Computed values

CF2O adsorbed on the Mo (110) facet by detailed balance with unit sticking on rev-vdW-DF2 (remark: this method missed its lab check on binding energies; some starts fell apart, so it may be short-lived) -> log10 of the rate constant for desorption in s⁻¹ at 200 °C 1.8, log10 of the rate constant for desorption in s⁻¹ at 300 °C 4.4, log10 of the rate constant for desorption in s⁻¹ at 400 °C 6.1
CH3NCH2 adsorbed on Hf/N-terminated HfN(100) by detailed balance with unit sticking on rev-vdW-DF2 (remark: this method missed its lab check on binding energies; the program warned about an electronic state) -> log10 of the rate constant for desorption in s⁻¹ at 200 °C -3.6, log10 of the rate constant for desorption in s⁻¹ at 300 °C 0.0, log10 of the rate constant for desorption in s⁻¹ at 400 °C 2.5
Al(N(CH3)2)(C2H5)2 adsorbed on Al-terminated Al3Ta(110) by detailed balance with unit sticking on r2SCAN+rVV10//rev-vdW-DF2 (remark: the same calculation in rev-vdW-DF2 missed its lab check on binding energies; some starts fell apart, so it may be short-lived) -> log10 of the rate constant for desorption in s⁻¹ at 200 °C -4.3, log10 of the rate constant for desorption in s⁻¹ at 300 °C -0.1, log10 of the rate constant for desorption in s⁻¹ at 400 °C 2.9
Al(CH3)F2 adsorbed on the Al/Co termination of CoAl(110) by detailed balance with unit sticking on RPBE//rev-vdW-DF2 (remark: the same calculation in rev-vdW-DF2 missed its lab check on binding energies; some starts fell apart, so it may be short-lived) -> log10 of the rate constant for desorption in s⁻¹ at 200 °C 8.1, log10 of the rate constant for desorption in s⁻¹ at 300 °C 9.7, log10 of the rate constant for desorption in s⁻¹ at 400 °C 10.8
SiCl(CH3)3 adsorbed on the W (110) facet by detailed balance with unit sticking on optB88-vdW//rev-vdW-DF2 (remark: the same calculation in rev-vdW-DF2 missed its lab check on binding energies) -> log10 of the rate constant for desorption in s⁻¹ at 200 °C 8.5, log10 of the rate constant for desorption in s⁻¹ at 300 °C 9.8, log10 of the rate constant for desorption in s⁻¹ at 400 °C 10.6
cyclo-[C(CH(CH3)2)CH2CH2C(CH3)CHCH] on Ru(0001) by detailed balance with unit sticking on r2SCAN+rVV10//rev-vdW-DF2 (remark: the same calculation in rev-vdW-DF2 missed its lab check on binding energies) -> log10 of the rate constant for desorption in s⁻¹ at 200 °C -13.3, log10 of the rate constant for desorption in s⁻¹ at 300 °C -7.6, log10 of the rate constant for desorption in s⁻¹ at 400 °C -3.7
CH3CCH adsorbed on Si-terminated C49-TiSi2(021) (axes a < c < b) by detailed balance with unit sticking on optB88-vdW//rev-vdW-DF2 (remark: the same calculation in rev-vdW-DF2 missed its lab check on binding energies) -> log10 of the rate constant for desorption in s⁻¹ at 200 °C -4.5, log10 of the rate constant for desorption in s⁻¹ at 300 °C -0.6, log10 of the rate constant for desorption in s⁻¹ at 400 °C 2.1
CH3CHO adsorbate on RuAl(100), Al-terminated by detailed balance with unit sticking on optB88-vdW//rev-vdW-DF2 (remark: the same calculation in rev-vdW-DF2 missed its lab check on binding energies) -> log10 of the rate constant for desorption in s⁻¹ at 200 °C -1.1, log10 of the rate constant for desorption in s⁻¹ at 300 °C 2.1, log10 of the rate constant for desorption in s⁻¹ at 400 °C 4.3
CH3F adsorbate on Mo3Si(110), Si-terminated by detailed balance with unit sticking on r2SCAN+rVV10//rev-vdW-DF2 (remark: the same calculation in rev-vdW-DF2 missed its lab check on binding energies) -> log10 of the rate constant for desorption in s⁻¹ at 200 °C 11.2, log10 of the rate constant for desorption in s⁻¹ at 300 °C 11.8, log10 of the rate constant for desorption in s⁻¹ at 400 °C 12.1
HCHO on Si-terminated h-MoSi2(10-11) by detailed balance with unit sticking on optB88-vdW//rev-vdW-DF2 (remark: the same calculation in rev-vdW-DF2 missed its lab check on binding energies) -> log10 of the rate constant for desorption in s⁻¹ at 200 °C -2.0, log10 of the rate constant for desorption in s⁻¹ at 300 °C 1.3, log10 of the rate constant for desorption in s⁻¹ at 400 °C 3.6
Ti(N(CH3)2)4 adsorbed on Al-terminated Al3Ti(110) by detailed balance with unit sticking on r2SCAN+rVV10//rev-vdW-DF2 (remark: the same calculation in rev-vdW-DF2 missed its lab check on binding energies) -> log10 of the rate constant for desorption in s⁻¹ at 200 °C 6.1, log10 of the rate constant for desorption in s⁻¹ at 300 °C 9.1, log10 of the rate constant for desorption in s⁻¹ at 400 °C 11.1
SiH2I2 adsorbed on the Co/Si termination of CoSi2(110) by detailed balance with unit sticking on optB88-vdW//rev-vdW-DF2 (remark: the same calculation in rev-vdW-DF2 missed its lab check on binding energies) -> log10 of the rate constant for desorption in s⁻¹ at 200 °C 6.7, log10 of the rate constant for desorption in s⁻¹ at 300 °C 8.4, log10 of the rate constant for desorption in s⁻¹ at 400 °C 9.6
Al(CH3)2F adsorbed on Rh(111) by detailed balance with unit sticking on rev-vdW-DF2 (remark: this method missed its lab check on binding energies; some starts fell apart, so it may be short-lived) -> log10 of the rate constant for desorption in s⁻¹ at 200 °C -2.5, log10 of the rate constant for desorption in s⁻¹ at 300 °C 0.9, log10 of the rate constant for desorption in s⁻¹ at 400 °C 3.3
Al(N(CH3)2)3 adsorbed on Al-terminated γ-TiAl(110) by detailed balance with unit sticking on RPBE//rev-vdW-DF2 (remark: the same calculation in rev-vdW-DF2 missed its lab check on binding energies) -> log10 of the rate constant for desorption in s⁻¹ at 200 °C 9.5, log10 of the rate constant for desorption in s⁻¹ at 300 °C 11.3, log10 of the rate constant for desorption in s⁻¹ at 400 °C 12.5
CH3F adsorbed on Al-terminated θ-CuAl2(001) by detailed balance with unit sticking on rev-vdW-DF2 (remark: this method missed its lab check on binding energies) -> log10 of the rate constant for desorption in s⁻¹ at 200 °C 12.3, log10 of the rate constant for desorption in s⁻¹ at 300 °C 12.6, log10 of the rate constant for desorption in s⁻¹ at 400 °C 12.7
Al(EtCp) adsorbed on Al/Ir-terminated IrAl(110) by detailed balance with unit sticking on optB88-vdW//rev-vdW-DF2 (remark: the same calculation in rev-vdW-DF2 missed its lab check on binding energies) -> log10 of the rate constant for desorption in s⁻¹ at 200 °C -18.6, log10 of the rate constant for desorption in s⁻¹ at 300 °C -12.2, log10 of the rate constant for desorption in s⁻¹ at 400 °C -7.8
Cl_ad on the Ni/Si-terminated (111) facet of NiSi by detailed balance with unit sticking on r2SCAN+rVV10//rev-vdW-DF2 (remark: the same calculation in rev-vdW-DF2 missed its lab check on binding energies) -> log10 of the rate constant for desorption in s⁻¹ at 200 °C -27.7, log10 of the rate constant for desorption in s⁻¹ at 300 °C -20.4, log10 of the rate constant for desorption in s⁻¹ at 400 °C -15.3